r2SCAN+rVV10 run on triclinic TiSn2Te3Se3 (space group P1) (remark: doubtful: it includes the strain energy of another functional's geometry) finished: ΔH_mix relative to Sn2TiSe6 (P-31m) and Sn2TiTe6 (P-31m) = 4.185 meV/atom